Computed values

We ran r2SCAN+rVV10 on a loss peak (mostly the O-H stretch of weakly hydrogen-bonded OH bonded to Si; the lower in wavenumber of 2 such) in the infrared difference spectrum (after less before, reacting groups only, field normal to the surface, 20 cm-1 line width) of the step O-H* + RuCp2 → O-Ru(C5H5)* + CpH on low-cristobalite SiO<sub>2</sub>(101) (single-silanol coverage: 4.9 nm⁻²) (1.6 nm² cell) (remark: not checked against measurements; the product may have lower forms) and found that its IR int. loss (normalized per cell, height-matched single line) is 18 km/mol.